Simulation summary

Task: estimate the hybrid DFT (HSE06) result for an yttrium–vacancy defect pair (Y_{Al}–V_{Al}) in wurtzite aluminum nitride (P6_3mc, hexagonal) (charge 0, spin 3/2, about Cs symmetry, nucleus: N with 3 Al at 1.87 to 1.89 Å, with the most spin, mean of 2 alike).
Answer: nitrogen-14 hyperfine interaction tensor eigenvalue closest to zero -2.62 MHz, intermediate-magnitude principal value of the ¹⁴N hyperfine tensor -2.75 MHz, principal ¹⁴N hyperfine coupling constant of largest magnitude 34.3 MHz and core contribution to A_iso(¹⁴N) -12.3 MHz